Simulation summary

A lead-on-gallium substitution in Ga₂Ir₂La (#139) (substituted fraction x = 1/10) was studied in PET-MAD-S 1.6 (machine-learned potential), where its substitution energy equals 1.8 eV.

Cd substituting for Ga (next to 4 Sb) in Ga7P2As2Sb3 (P1) (1 in 14) was studied in vdW-DF3-opt1 (remark: doubtful: it includes the strain energy of another functional's geometry), where its substitution energy equals 0.7 eV.

Within PET-MAD-S 1.6+D3(BJ) (machine-learned potential), Au substituting for Cd in MgCdSn2As4 (I-4) (1 in 8) is found to have a substitution energy of 1.1 eV.

Within MACE-MPA-0 (machine-learned potential), an iridium-on-rhodium substitution (5-fold site) in HfRh₆Si₄ (#187) (substituted fraction x = 1/18) is found to have a substitution energy of 0.3 eV.

Within r2SCAN+SOC, a strontium-on-calcium substitution in CaLa₂Mg (#123) (substituted fraction x = 1/8) is found to have a substitution energy of 0.2 eV.

A selenium-on-magnesium substitution in Al₂MgO₄ (#141) (substituted fraction x = 1/4) was studied in HSE06 (remark: doubtful: it includes the strain energy of another functional's geometry), where its substitution energy equals 8.5 eV.

Within r²SCAN, a cobalt-on-chromium substitution in CrIr₇ (#225) (substituted fraction x = 1/4) (remark: doubtful: the cells may be in different spin or electronic states, so their differences needn't come from the stated change) is found to have a substitution energy of 1.1 eV.

Within MACE-MPA-0 (machine-learned potential), a gallium-on-thallium substitution in KO₂Tl (#166) (substituted fraction x = 1/13) is found to have a substitution energy of -2.2 eV.

Within TM, a tungsten-on-vanadium substitution in AlB₄Cr₂V (#47) (substituted fraction x = 1/4) (remark: doubtful: it includes the strain energy of another functional's geometry) is found to have a substitution energy of 1.5 eV.

An arsenic-on-sulfur substitution (next to 3 Zr) in S₂Se₂SnZr (#156) (substituted fraction x = 1/8) was studied in r²SCAN (remark: doubtful: it includes the strain energy of another functional's geometry), where its substitution energy equals 2.7 eV.

Na substituting for K in KSnF3 (P21/m) (1 in 6) was studied in PBEsol, where its substitution energy equals 0.4 eV.

Within r2SCAN+D3(BJ), Si substituting for Sb in PoSbI (C2/m) (1 in 12) is found to have a substitution energy of 1.3 eV.